First-principles data

[DD-PBE0 on HSE06 geometries] wurtzite gallium mononitride, (Sn_Ga + Va_N) complex, charge +1, spin 1/2, about C1 symmetry, nucleus: Ga with 4 N at 1.93 to 1.95 Å, 6.51 Å from the atom with the most spin (remark: the isotropic part lacks core polarization): gallium-69 contact hyperfine constant = 50.3 MHz, axial hyperfine coupling constant b of ⁶⁹Ga (with A∥ = a + 2b) = 2.24 MHz